DFT results

second transition state in the aqueous cleavage of the Si-B bond of SiH2(OH)-BH3⁻ (a cluster model of boron-doped silicon) by HF with H3O⁺, 3 further explicit waters, etchant at 1 mol/L, its parts already together, direct path with no adduct; at this point: Si-F forms, Si-B breaks and 2 H transfers / B3LYP-D4/C-PCM / Si–B_LG distance (LG: leaving group): 2.456 Å / magnitude of the imaginary frequency ν‡: 183 cm⁻¹ / length of the forming Si–F bond: 2.301 Å / angle of the bond being formed to the leaving-group bond: 152 °